Computed values

Compound, Case, Functional, Remark, Harmonic wavenumber [cm-1], Anharmonic wavenumber (Morse estimate) [cm-1], Harmonic wavenumber with D in place of H [cm-1]
α-cristobalite SiO₂(101) with a single-silanol density of 4.9 nm⁻², "band of the O-H stretch of OH bonded to Hf (the highest in wavenumber of 3 such; one mode per cell) at the reacting site before the step Hf-O-H* + Zr(NMe2)4 → Hf-O-Zr(NMe2)3* + HNMe2 (earlier: HfCl4 binds at O-H and loses Cl as HCl, then H2O replaces the grafted group's Cl with OH, releasing HCl (three times)), cell area 1.6 nm²", r2SCAN+rVV10, such values missed their lab check in r2SCAN+rVV10, 3928, 3743, 2864